{"compound": "4H-silicon carbide", "system": "nitrogen–vacancy defect pair (N_C–V_Si), 4H polytype, charge state -1, S = 1, at the hexagonal C and quasi-cubic Si sites, approximately Cs symmetry", "method": "r2SCAN on HSE06 geometries", "net spin on all the C atoms [electrons]": 1.91, "net spin on all the N atoms [electrons]": 0.00, "net spin on all the Si atoms [electrons]": 0.09}